DFT results

Compound  Space group  Functional  Energy of mixing from LiGaC and LiAlC in the F-43m structure [meV/atom]
Li2AlGaC2  P-4m2  rev-vdW-DF2  -0.774